Simulation summary

compound	space group	theory	result
Ti2Fe2CoIrGa2	P-4m2, no. 115	r2SCAN	total magnetic moment per atom 0.00 μB/atom
CaNi4Si4	I4/m, no. 87	r2SCAN	ε1 at 633 nm 15; ε″(633 nm) 22
TlPTeO5	P-1, no. 2	r2SCAN	distance between the nearest phosphorus and oxygen atoms 1.50 angstrom; distance between the nearest tellurium and oxygen atoms 1.90 angstrom; distance between the nearest thallium and oxygen atoms 2.65 angstrom
KCaSbCl6	P312, no. 149	r2SCAN+rVV10	hole eff. mass (ab plane) 8.6 mₑ; hole effective mass along c 3.7 mₑ
Nd3TaO7	Cmcm, no. 63	r2SCAN shifted to the HSE06 gap	n(0) 2.05; high-frequency dielectric constant ε∞ 4.18; refractive index at 589 nm 2.09; long-wavelength Δn 0.023; birefringence Δn at 589 nm 0.025; Abbe number 37
ordered Mg0.5Zn2.5Pd2	P4/mmm, no. 123	r2SCAN	bare plasma frequency ωpl 5.94 eV; square root of the mean-square Fermi velocity 8.03 ×10⁵ m/s; ρ0 × λ 11.6 ×10⁻¹⁶ Ω m²; minimum plasma frequency 5.02 eV; maximum plasma frequency 6.35 eV; ρ0λ along the best axis 9.95 ×10⁻¹⁶ Ω m²
Ag2InSe3	Cc	r2SCAN+rVV10	C11 69.2 GPa; C12 48.2 GPa; C13 46.7 GPa; C22 74.0 GPa; C23 46.9 GPa; C33 73.7 GPa
ZrNiAl2	Pnma, no. 62	r2SCAN	bare plasma frequency ωpl 2.49 eV; square root of the mean-square Fermi velocity 3.61 ×10⁵ m/s; ρ0 × λ 30.8 ×10⁻¹⁶ Ω m²; minimum plasma frequency 2.07 eV; maximum plasma frequency 2.81 eV; ρ0λ along the best axis 25.0 ×10⁻¹⁶ Ω m²
MgHfTi	Cmcm	r2SCAN	nearest-neighbour spacing d(Ti–Ti) 2.64 angstrom; distance between the nearest hafnium and titanium atoms 2.92 angstrom; distance between the nearest magnesium and titanium atoms 2.99 angstrom
Ti4Fe2Si5	Ibam, no. 72	r2SCAN	volume per atom 13.7 Å3/atom
Cs4PuF7	C2/m, no. 12	r2SCAN+U	average net Bader charge per Cs atom 0.91 e; average net Bader charge per Pu atom 2.27 e; average net Bader charge per F atom -0.84 e
Mg2CoSn2	P21/m, no. 11	r2SCAN	electric field gradient (EFG) Vzz at cobalt nuclei 1.93 ×10²¹ V/m²; asymmetry parameter of the electric field gradient at Co 0.28; absolute value of the nuclear quadrupole coupling constant of cobalt 19.6 MHz; highest Co NQR frequency 4.17 MHz
Hf6RuZn5	Cmmm, no. 65	r2SCAN	electric field gradient (EFG) Vzz at ruthenium nuclei 2.17 ×10²¹ V/m²; asymmetry parameter of the electric field gradient at Ru 0.01; absolute value of the nuclear quadrupole coupling constant of ruthenium 24.1 MHz; highest Ru NQR frequency 7.24 MHz
LaRh2Ge2	P4/nmm	r2SCAN	distance between the nearest rhodium and germanium atoms 2.48 angstrom; distance between the nearest lanthanum and germanium atoms 3.26 angstrom
perovskite CdVO3	Pnma	r2SCAN+U	average net Bader charge per Cd atom 1.37 e; average net Bader charge per V atom 2.22 e; average net Bader charge per O atom -1.20 e
In2Rh2O7	Fd-3m, no. 227	r2SCAN	In 5s orbital occupancy per atom 0.6; occupied In 5s band center relative to the Fermi level -5.58 eV; In 5p orbital occupancy per atom 0.7; occupied In 5p band center relative to the Fermi level -4.35 eV; Rh 4d orbital occupancy per atom 6.9; occupied Rh 4d band center relative to the Fermi level -3.21 eV
K2ReF8	Pnma, no. 62	r2SCAN shifted to the HSE06 gap	a-axis refractive index at 589 nm 1.58; refractive index along the b axis at 589 nm 1.60; real part of the refractive index for E ∥ c at 589 nm 1.58
FeOTe	Pmma	r2SCAN+rVV10	bare plasma frequency ωpl 4.53 eV; square root of the mean-square Fermi velocity 4.62 ×10⁵ m/s; ρ0 × λ 15.1 ×10⁻¹⁶ Ω m²; minimum plasma frequency 0.76 eV; maximum plasma frequency 6.35 eV; ρ0λ along the best axis 7.11 ×10⁻¹⁶ Ω m²
Li4InOsO6	C2, no. 5	r2SCAN	electric field gradient (EFG) Vzz at indium nuclei 4.00 ×10²¹ V/m²; asymmetry parameter of the electric field gradient at In 0.32; absolute value of the nuclear quadrupole coupling constant of indium 74.7 MHz; highest In NQR frequency 12.3 MHz
CsNa2AuO2	Pnnm, no. 58	HSE06	computed minimum vertical gap between the valence and conduction bands 3.19 eV; computed E_gap with SO coupling 2.99 eV; computed SOC-corrected minimum direct gap 2.99 eV
C5H6N2O4	C2/c, no. 15	r2SCAN+rVV10	Pugh ratio (K/G) 2.20; longitudinal speed of sound 3.83 km/s; transverse acoustic velocity 2.04 km/s; mean sound velocity vm 2.28 km/s; Debye temperature θD 325 K; minimum lattice thermal conductivity κ_min 1.0 W/(m·K)
LiAgSiF6	P-31c, no. 163	r2SCAN	E_form -2.92 eV/atom
CaY3Mg6	P21/m	r2SCAN	Y 4d orbital occupancy per atom 2.6; occupied Y 4d band center relative to the Fermi level -1.12 eV
ZrMn	Fd-3m, no. 227	r2SCAN	bare plasma frequency ωpl 1.06 eV; square root of the mean-square Fermi velocity 1.07 ×10⁵ m/s; ρ0 × λ 51.9 ×10⁻¹⁶ Ω m²; spin polarization of the current 19 %